amorphous InGaZnO4 quenched at 270 K/ps, Ga atom (neighbours O at 1.82, 1.86, 1.88 and 1.90 Å; nearest metal Zn at 3.09 Å), pristine, quenched model 8
functional: r²SCAN
remark: not checked against measurements; a learned potential made the glass
initial-state Ga 1s binding energy relative to the average for gallium in the defect-free film: 0.07 eV